Simulation summary

compound	space group	functional	atomic volume [Å³ per atom]
AlBSF4	Fmmm, orthorhombic	r2SCAN+rVV10	11